Simulation summary

- melt-quenched amorphous InGaZnO₄ (quench rate 3 K/ps), Ga atom (bonded to 4 O; 2.76 Å from the defect) at an O vacancy holding one H (charge +1; as H on metal; the missing O was bonded to 3 Ga; nearest metals Ga at 1.6 Å, Ga at 2.1 Å, Ga at 2.7 Å, Ga at 2.8 Å and In at 3.3 Å): HSE06 on r²SCAN geometries (remark: such values missed their lab check; a learned potential made the glass; includes a lasting rearrangement of the glass) ⁷¹Ga C_Q 14.7 MHz